DFT results

We ran HSE on NiAg2Al4 (I4mm) and found that its mean density of states in a window of roughly ±0.4 eV centred on E_F is 0.319 states/eV per atom.